Within HSE06 on r2SCAN geometries, a Zn atom (neighbours O at 1.85, 1.93, 1.95 and 2.00 Å; nearest metal Zn at 2.82 Å; 5.89 Å from the defect) at an O vacancy holding one H (charge 0; as H on metal; the missing O was bonded to 1 Ga and 3 Zn; nearest metals Zn at 1.5 Å, Ga at 2.0 Å, Zn at 2.5 Å, Ga at 3.1 Å and Zn at 3.1 Å) in amorphous In-Ga-Zn oxide (In:Ga:Zn = 1:3:6) (remark: a learned potential made the glass; this form is never the stable one in HSE06) is found to have an integrated s spin density within the atom's PAW sphere of 0.002 electrons, a p component of the local spin magnetization in the PAW sphere of 0.003 electrons and a d-projected spin population within the atomic PAW sphere of 0.001 electrons. Within transition-state theory on RPBE, a single boron atom on the (0001) face of titanium (remark: the same calculation in r2SCAN+rVV10 missed its lab check on barriers; the adatom is metastable, as it's lower once it enters or rearranges the surface; the prefactor is assumed, and may be tenfold off) is found to have a Γ_hop per path in the easiest direction at 25 °C of 6.9e+08 s⁻¹, a Γ_hop per path in the easiest direction at 100 °C of 5.4e+09 s⁻¹, a Γ_hop per path in the easiest direction at 250 °C of 6.1e+10 s⁻¹ and a Γ_hop per path in the easiest direction at 400 °C of 2.5e+11 s⁻¹.